Simulation summary

- Ru monomer on W(211): transition-state theory on r2SCAN+rVV10 with PBEsol's prefactor (remark: this method missed its lab check on barriers; the program warned about an electronic state; the slab's magnetism may be an artefact; the prefactor is assumed, and may be tenfold off) rate per path of exchange with a surface atom (25 °C) 7.8e-22 s⁻¹, rate per path of exchange with a surface atom (100 °C) 4.3e-15 s⁻¹, rate per path of exchange with a surface atom (250 °C) 2.1e-07 s⁻¹, rate per path of exchange with a surface atom (400 °C) 0.0037 s⁻¹
- amorphous oxide with a metal composition of In:Ga:Zn = 10:1:1, In atom (with a share of the trapped electrons; neighbours O at 2.09, 2.12, 2.12 and 2.20 Å; nearest metal Ga at 2.81 Å; 2.05 Å from the defect) at an O vacancy with one H 2.5 Å away (charge -1; as H on metal; the missing O was bonded to 3 In and 1 Ga; the metals nearest to the vacant site are Ga at 1.6 Å, In at 2.1 Å, In at 2.2 Å, In at 2.4 Å and In at 3.6 Å): LAK ΔSCF on r2SCAN geometries (remark: not checked against measurements; a learned potential made the glass; the structure isn't a minimum in HSE06; metals trap two of the electrons, and in HSE06 such forms are almost never as stable as charge +1; without the cell's charged background, about 0.2 eV higher per unit of positive charge) core-level In 3d binding-energy shift (relative to its element's mean in the defect-free film) -0.21 eV
- wurtzite GaN [P63mc], oxygen–iron defect pair (ON–FeGa), charge 0, spin 2, about Cs symmetry, nucleus: Ga with 4 N at 1.91 to 1.97 Å, 3.18 Å from the atom with the most spin, mean of 2 alike: DD-PBE0 on HSE06 geometries quadrupole coupling eQVzz/h of ⁶⁹Ga -10.8 MHz, net spin on the atom (in its Voronoi cell) 0.005 electrons
- non-crystalline In-Zn oxide of metal composition In:Zn = 5:1, O atom (bonded to 3 In and 1 Zn at 1.91 to 2.26 Å), defect-free, quenched sample 6: r2SCAN with semicore states (remark: such values missed their lab check; a learned potential made the glass) quadrupole coupling C_Q of ¹⁷O -1.82 MHz
- normal As-As bond with an extra S atom near the Al2O3/In0.5Ga0.5As(001) interface with As termination, 1.2 Å into the In0.5Ga0.5As from interface 1, the upper As-terminated (001) face of In0.5Ga0.5As against Al2O3: TASK (remark: one site in one model; shallow levels aren't counted; the passivant doesn't stay bonded at the defect; includes a wider rearrangement of the stack) stable charge with the Fermi level at the VBM of In0.5Ga0.5As 1 e, stable charge with the Fermi level at the CBM of In0.5Ga0.5As -2 e
- amorphous InGaZnO4, O atom (bonded to 2 In, 1 Ga and 1 Zn; 2.72 Å from the defect) at an O vacancy holding one H (charge -1; as H on metal; the missing O was bonded to 3 In and 1 Zn; nearest metals In at 1.7 Å, Zn at 1.7 Å, In at 2.1 Å, In at 2.5 Å and Ga at 3.6 Å): r2SCAN meta-GGA (remark: such values missed their lab check; a learned potential made the glass; it may ionize in a larger cell; metals trap two of the electrons, and in HSE06 such forms are almost never as stable as charge +1; the sign means little, as η is near 1) quadrupole coupling C_Q of ¹⁷O 2.49 MHz, field-gradient asymmetry η 0.97
- the aqueous cleavage of the Si-O bond of Si(OSiH3)(OH)F-OSiH3 (a cluster model of SiO2) by HF with H3PO4, 3 further explicit waters, etchant at 1 mol/L, its parts already together, associative path: LC-ωPBE-D3(BJ)/SMD//B3LYP-D4 (remark: this method missed its lab check; a structure keeps a stray imaginary mode) Gibbs energy of the first intermediate relative to the separated reactants (adduct, 25 °C) 26.4 kJ/mol
- IrSi [Pnma], V migration by the vacancy mechanism, on Ir's site, paired with a vacancy of Ir, axes b < a < c: optB86b-vdW on r2SCAN geometries (remark: not checked against measurements; an upper bound; activation energies built on it missed their lab check) migration barrier (within the (011) plane) 2.89 eV, upper bound on the migration barrier (in all three dimensions) 2.91 eV, top of the highest hop in which the guest moves (above the lowest guest-vacancy pair) 2.78 eV
- α-cristobalite SiO2(101) with 4.9 ≡Si-OH per nm² (one OH per surface Si bearing it), etch step (*O)3Si(OH) + HF(g) + NH3(g) → (*O)3SiF + H2O(g) + NH3(g) (HF replacing OH, with NH3 as the proton's relay), 1.63 nm² cell: ωB97M-V//r2SCAN+rVV10 with a CCSD(T) cluster correction (remark: r2SCAN+rVV10 missed its lab check on barriers; a higher saddle may lie on the way; the saddle covers only a later part of the step) transition-state energy (relative to the separated reactants) -0.46 eV
- fluorinated (0001) surface of α-Al2O3, with terminal and bridging F at 5.1 and 5.1 nm⁻² respectively, etch step *AlF2 + *O + HF(g) + HF(g) → *AlF2-F + *O-H + HF(g) (HF splitting its H-F bond over AlF2 and O, with a second HF as the proton's relay), 1.37 nm² cell: RPBE//r2SCAN+rVV10 (remark: not checked against measurements; a barrierless path may exist; a higher saddle may lie on the way; the molecule first splits at other atoms; the product isn't quite the equation's; the saddle covers only a later part of the step; the saddle covers only part of the step) reverse barrier (from an intermediate) 0.17 eV
- Nb4N3 (niobium nitride) [I4/mmm], silicon interstitial (Si_i): PBEsol on r2SCAN geometries (remark: not checked against measurements) solution energy (against bulk Si) 2.84 eV
- N on O's site in amorphous Ga-Zn oxide (Ga:Zn = 1:1), at an O site originally bonded to Ga at 1.85 Å, Ga at 1.89 Å, Zn at 2.12 Å, Zn at 2.25 Å, Fermi level at the conduction band minimum, against ½N2 and ½O2: HSE06 (relaxed in HSE06) (remark: a learned potential made the glass; not checked against measurements, and a related check on crystals missed; one site in one model) formation energy (charge +1) 6.55 eV, formation energy (charge 0) 4.70 eV, formation energy (charge -1) 3.40 eV